First-principles data

compound; case; theory; remark; binding energy per atom against isolated adatoms (positive if bound) [eV]
cluster of 2 Mn atoms on Si(111) terminated by a single H on each top Si atom; most stable structure found, including reactions with the surface; rev-vdW-DF2; "the same calculation in r2SCAN+rVV10 missed its lab check; an atom lies within the surface; includes the cost of raising sunken adatoms to the surface; it reacts with the surface, and a lower structure may well be missing; its magnetic state differs between methods"; -0.23